When tetragonal ThSiSe (I4/mmm, #139) is calculated with optB86b-vdW, the density of states within about 0.4 eV of the Fermi energy is 0.221 states/eV per atom.